Calculations on the reaction Ru(CH2CHCHCH2)(PhEt)(g) + 12 O2(g) → Ru(s) + 12 CO2(g) + 8 H2(g) (PhEt: ethylbenzene) with CCSD(T) with measured sublimation enthalpies yield a ΔHr at 298 K of -51.19 eV.

With ωB97M-V with measured sublimation enthalpies, we obtain for the reaction MoO2Br2(g) + H2(g) → Mo(s) + O2(g) + 2 HBr(g) (remark: this method missed its lab check) a ΔHr at 298 K of 3.82 eV.